When missing oxygen atom in amorphous In-Ga-Zn oxide with In, Ga and Zn in the atomic ratio 2:1:3 (averaged over oxygen sites bound to 2 indium, 1 gallium and 1 zinc atoms) is calculated with r²SCAN (remark: a learned potential made the glass; not checked against measurements), the relative site energy versus the average O site (q = +2) is -0.02 eV. When H_i in a-In-Ga-Zn-O (In:Ga:Zn = 3:1:2) (averaged over the O sites of 1 In + 2 Zn type) is calculated with r²SCAN (remark: a learned potential made the glass; not checked against measurements), the relative site energy versus the average O site (q = +1) is -0.18 eV. When a-Ga-Zn-O (Ga:Zn = 1:2) containing an H_i defect (avg. over O positions bonded to 4 Zn) is calculated with r²SCAN (remark: a learned potential made the glass; not checked against measurements), the relative site energy versus the average O site (q = +1) is -0.13 eV. We ran r²SCAN on H_i in a-In-Ga-Zn-O (In:Ga:Zn = 1:1:4) (avg. over O positions bonded to 3 Zn) (remark: a learned potential made the glass; not checked against measurements) and found that its relative site energy versus the average O site (q = +1) is -0.40 eV. We ran r²SCAN on an O vacancy in amorphous In-Ga-Zn oxide (In:Ga:Zn = 2:1:2) (mean over O sites bonded to 4 In) (remark: a learned potential made the glass; not checked against measurements) and found that its relative site energy versus the average O site (q = +2) is 0.40 eV. When interstitial H in a-InGaZnO4 at a reduced density of 4.75 g/cm³ (averaged over the O sites of 1 In + 2 Zn type) is calculated with r²SCAN (remark: a learned potential made the glass; not checked against measurements), the relative site energy versus the average O site (q = +1) is -0.38 eV. We ran r²SCAN on missing oxygen atom in amorphous In-Ga-Zn oxide with In, Ga and Zn in the atomic ratio 3:2:1 (averaged over the O sites of 2 Ga + 1 Zn type) (remark: a learned potential made the glass; not checked against measurements) and found that its relative site energy versus the average O site (q = +2) is 0.25 eV. We ran r²SCAN on missing oxygen atom in amorphous In-Ga-Zn oxide with In, Ga and Zn in the atomic ratio 1:3:6 (averaged over the O sites of 2 Ga + 2 Zn type) (remark: a learned potential made the glass; not checked against measurements) and found that its relative site energy versus the average O site (q = +2) is 0.25 eV. When H_i in a-In-Ga-Zn-O (In:Ga:Zn = 5:1:3) (averaged over the O sites of 1 In + 3 Zn type) is calculated with r²SCAN (remark: a learned potential made the glass; not checked against measurements), the relative site energy versus the average O site (q = +1) is -0.14 eV. When interstitial H in amorphous In-Zn oxide (In:Zn = 1:2) (mean over O sites bonded to 3 In + 1 Zn) is calculated with r²SCAN (remark: a learned potential made the glass; not checked against measurements), the relative site energy versus the average O site (q = +1) is 0.08 eV. When H_i in a-In-Ga-Zn-O (In:Ga:Zn = 3:1:1) (averaged over oxygen sites bound to 1 indium, 2 gallium and 1 zinc atoms) is calculated with r²SCAN (remark: a learned potential made the glass; not checked against measurements), the relative site energy versus the average O site (q = +1) is 0.21 eV. When H_i in a-In-Ga-Zn-O (In:Ga:Zn = 2:1:1) (averaged over oxygen sites bound to 2 indium, 1 gallium and 1 zinc atoms) is calculated with r²SCAN (remark: a learned potential made the glass; not checked against measurements), the relative site energy versus the average O site (q = +1) is 0.22 eV.